When the (001) face of monoclinic W4Mo3 (space group C2/m) (film 5.2 angstroms in thickness) is calculated with HSE06 (remark: doubtful: it includes the strain energy of another functional's geometry), the surface formation energy is 4.2 J/m2. When a neutral Pd vacancy (12-fold site) in tetragonal Pd5SnSi (space group P4/mmm) (cell size N_atoms = 28) is calculated with HSE06, the density of states N(E) averaged over approximately EF ± 0.4 eV is 0.198 states/eV per atom. When the (001) face of monoclinic GeO2 (space group C2/m) (film 10.6 angstroms in thickness) is calculated with SOGGA, the valence band maximum below the vacuum level is 8.2 eV. We ran r2SCAN+SOC on a F-for-N substitution (next to 3 Mo and 2 Zr) in hexagonal ZrMoN2 (space group P-6m2) (1/16 substitution) and found that its density of states N(E) averaged over approximately EF ± 0.4 eV is 0.405 states/eV per atom.